Calculated properties

Q: What does r2SCAN meta-GGA give for tetragonal Ba₂MgSi₂O₇?
A: The computed band gap is 5.2 eV.
As measured, Ba2MgSi2O7 (phase not stated) has a band gap of 7.44 eV (approximate, host of Eu-doped phosphor, photoluminescence excitation).